DFT results

Sc2TiZn6 (P6/mmm) was studied in WC, where its total magnetic moment per atom equals 0.07 μ_B/atom. ZrFe3Co2 (Imm2) was studied in DFT (r2SCAN), where its total magnetic moment per atom equals 1.77 μ_B/atom. Within hybrid DFT (HSE06), Heusler NbCo2Al (Fm-3m) (+1.6% biaxial strain in the (001) plane) is found to have a total magnetic moment per atom of 0.54 μ_B/atom. Measurements on unstrained NbCo2Al (Fm-3m) find a saturation moment per atom of 0.338 μB (at 4.2 or 5 K). CaCoOS (Cmc21) was studied in r2SCAN0, where its total magnetic moment per atom equals 0.00 μ_B/atom.